We ran GGA-PBEsol on orthorhombic ZrCoNi [Cmcm] and found that its E_form is -0.38 eV/atom. We ran HSE06 on cubic Mo3Al [Fm-3m] (remark: doubtful: it includes the strain energy of another functional's geometry) and found that its E_form is 0.01 eV/atom. When Co4NiAl3 [P4mm] is calculated with WC (remark: doubtful: it includes the strain energy of another functional's geometry), the E_form is -0.27 eV/atom. We ran r²SCAN on tetragonal Cs2Rb2Mg4Sb3As [I4mm] and found that its E_form is -0.75 eV/atom. We ran MS2 on PdSeBr [C2/m] (remark: doubtful: it includes the strain energy of another functional's geometry) and found that its E_form is -0.37 eV/atom. We ran r²SCAN on LiInC [P63/mmc] and found that its E_form is 0.59 eV/atom. We ran PET-OMat-S (machine-learned potential) on trigonal Ir2Co7Ni [P3m1] and found that its E_form is 0.04 eV/atom. We ran LDA on triclinic C7H5Cl2NO2 [P-1] (remark: doubtful: it includes the strain energy of another functional's geometry) and found that its E_form is -0.32 eV/atom. We ran RPA@PBEsol on trigonal CoAu2Sn2 [P3m1] (remark: doubtful: it includes the strain energy of another functional's geometry) and found that its E_form is 0.01 eV/atom. We ran LAK on HfIr5In4 [P4/mmm] (remark: doubtful: it includes the strain energy of another functional's geometry) and found that its E_form is -0.39 eV/atom. We ran r²SCAN on monoclinic Cd3SbCl3 [Pm] and found that its E_form is -0.84 eV/atom. We ran optB88-vdW on ScPb2TaO6 [P4/mcc] (remark: doubtful: it includes the strain energy of another functional's geometry) and found that its E_form is -2.71 eV/atom. When monoclinic Ba2SnO2S2 [P2_1/m] is calculated with SevenNet-0 (machine-learned potential), the E_form is -1.86 eV/atom. We ran HSE06+D3(BJ) on trigonal Hf2ZrSeTe5 [P3m1] (remark: doubtful: it includes the strain energy of another functional's geometry) and found that its E_form is -1.07 eV/atom. When rhombohedral Ba2TlNbO6 [R-3] is calculated with GGA-PBEsol, the E_form is -2.44 eV/atom. We ran PET-OMat-S (machine-learned potential) on Ba2Pd6GaAs [R-3m] and found that its E_form is -0.64 eV/atom. When rhombohedral TiSnTaS6 [R3] is calculated with rVV10, the E_form is -1.00 eV/atom. We ran MACE-MPA-0 (machine-learned potential) on monoclinic Sr2Al3GaSe8 [Pm] and found that its E_form is -1.23 eV/atom. When trigonal Sn4TiSe8Te2 [P3m1] is calculated with PET-MAD-S 1.6 (machine-learned potential) (remark: doubtful: it includes the strain energy of another functional's geometry), the E_form is -0.49 eV/atom. We ran GGA-PBEsol on monoclinic Cs2KHTe2O8 [C2/m] and found that its E_form is -1.30 eV/atom. When hexagonal TaP [P6_3/mmc] is calculated with LDA, the E_form is -0.41 eV/atom. When Ti6PtAl2 [P-62m] is calculated with LAK (remark: doubtful: it includes the strain energy of another functional's geometry), the E_form is -0.48 eV/atom. When orthorhombic Ni2In3Bi [Fmm2] is calculated with GGA-PBEsol, the E_form is -0.10 eV/atom. When Ti10Mn8FeNi [I4/mmm] is calculated with r²SCAN (remark: doubtful: the cells may be in different spin or electronic states, so their differences needn't come from the stated change), the E_form is -0.13 eV/atom. When trigonal As2PTe3 [P-3m1] is calculated with r2SCAN+rVV10, the E_form is 0.11 eV/atom. We ran WC on trigonal W2MoO6 [P-31m] (remark: doubtful: it includes the strain energy of another functional's geometry) and found that its E_form is -1.97 eV/atom. We ran PET-MAD-S 1.6 (machine-learned potential) on monoclinic WTi2Ge2Si4 [C2/m] and found that its E_form is -0.25 eV/atom. When monoclinic In4Ga4SeSTe6 [Pm] is calculated with LDA (remark: doubtful: it includes the strain energy of another functional's geometry), the E_form is -0.31 eV/atom. We ran GGA-PBEsol on rhombohedral Ba3Bi4O9 [R32] and found that its E_form is -1.86 eV/atom. We ran PET-OMat-S (machine-learned potential) on tetragonal Hg2Sn2S3Te [P4mm] and found that its E_form is -0.20 eV/atom. When AuAgCu2In [R3m] is calculated with MACE-MPA-0 (machine-learned potential), the E_form is 0.12 eV/atom. We ran mBEEF on ScNiZnAl [F-43m] and found that its E_form is -0.52 eV/atom.